First-principles data

* ordered Mg0.5Cd0.5Se (Pmc21): PET-OMAD-S (machine-learned potential) volume 27.2 Å³ per atom
* AgPtNaGe2 (I-4m2): DFT (r2SCAN) volume 19.4 Å³ per atom
* ordered GeS0.4Se0.6 (I4/mmm): DFT (r2SCAN) volume 21.2 Å³ per atom
* B1 MgSe, +3.6% uniaxial strain along [001]: DFT-PBEsol volume 20.6 Å³ per atom
* BaIn2TeSe3 (C2): DFT (r2SCAN) volume 33.6 Å³ per atom
* MoZr3Hf2N6 (P-62m): DFT (LDA) volume 11.1 Å³ per atom
* KAuH2 (R-3m): DFT (LDA) (remark: doubtful: it relaxed to a cell whose proportions differ from the given one's by over 8%) volume 18.1 Å³ per atom
* CuBS2 (P21): DFT (LDA) volume 14.6 Å³ per atom